Simulation summary

a free-standing (111) film of 3 cation layers cut from cubic P-43m ZrO2, bare, held to its symmetry
functional: r²SCAN+rVV10
remark: not checked against measurements; keeps its phase only while its symmetry is held
mean cation–O bond length for 3-coordinate O on the lower-vacuum-level side: 2.23 Å
⟨q_Bader⟩ of O bound to 3 cations at the lower-E_vac surface: -1.34 e
mean cation–O bond length for 4-coordinate O on the lower-vacuum-level side: 2.20 Å
⟨q_Bader⟩ of O bound to 4 cations at the lower-E_vac surface: -1.35 e

polar o-phase (Pca21) HfO₂ (110) film with 8 layers of metal ions and vacuum on both sides, polar axis: c, adsorbed H₂O: 5 per face, cell area: 36 Å²
functional: r²SCAN+rVV10
remark: not checked against measurements; some molecules are loosely bound and turn easily; sensitive to the arrangement of H
avg. O bond length (O CN = 3, higher-E_vac side): 2.08 Å
mean net atomic charge from Bader analysis for oxygen bonded to 3 cations at the surface with the higher vacuum energy level: -1.31 e
average bond distance d_avg on the higher-vacuum-level face for OH coordinated by 1 cation: 2.11 Å
avg. Bader charge of 1-fold cation-coordinated OH on the slab face with higher E_vac: -0.68 e
mean bond distance of OH bridging 2 cations on the side with the higher vacuum level: 2.17 Å
average Bader charge of OH bridging 2 cations on the termination with the higher vacuum level: -0.69 e